monoclinic BiAgCa₂Se₄ (P2/m, no. 10) by DFT-PBEsol → harmonic average of the effective mass of holes over crystal directions 0.369 m_e, GH 25.77 GPa, aggregate Young's modulus Y (VRH) 67.37 GPa, Poisson's ratio (Voigt–Reuss–Hill average) 0.307, polycrystalline P-wave velocity 3.948 km s⁻¹
trigonal Ga₃PNSb (P3m1, no. 156) by DFT (LDA) → frequency of the lowest Γ-point optical mode (negative values denote imaginary frequencies) 45.58 cm⁻¹
rhombohedral GaMo₃Nb₃Ge (R3, no. 146) by PET-OMAD-S (machine-learned potential) → volume 15.7 Å^3/atom
monoclinic SOI₂ (P2₁/c, no. 14), under an applied pressure of 1 GPa by rev-vdW-DF2 → volume 27.6 Å^3/atom
orthorhombic SnWS₄ (Pmmn, no. 59) by HSE06+D3(BJ) → electronic density of states near the Fermi level (within about 0.4 eV) 0.197 states/eV per atom
LiMnAsO (Pmma) by DFT (r2SCAN) → cell length a 5.674 Å, b lattice parameter 3.161 Å, c lattice constant 6.353 Å, D_calc 4.454 g/cm3, nearest-neighbor distance averaged over all atoms 2.046 Å
tetragonal Hf₂Pr₂O₅S₂ (I4/mmm, no. 139) by DFT-PBEsol → volume 16.7 Å^3/atom
RbKLi2Cd2Te4 (C222) by DFT (r2SCAN) → Debye temperature derived from elastic moduli 148.6 K
tetragonal BiYS (P4/nmm, no. 129) by WC (remark: doubtful: it includes the strain energy of another functional's geometry) → formation energy per atom -1.32 eV/atom
monoclinic In₅Sb₃As₂ (C2, no. 5) by PET-OMat-S (machine-learned potential) → compression modulus 42 GPa
tetragonal Zr₂Pr₂O₅S₂ (I4/mmm, no. 139), under an applied pressure of 7.5 GPa by TASK → magnetic moment 0.36 μB/atom
hexagonal PtSSe (P6₃mc, no. 186) by r2SCAN+rVV10 → elastic constant C13 22.87 GPa, elastic constant C33 34.28 GPa, elastic constant C44 15.12 GPa, Poisson's ratio (Voigt–Reuss–Hill average) 0.257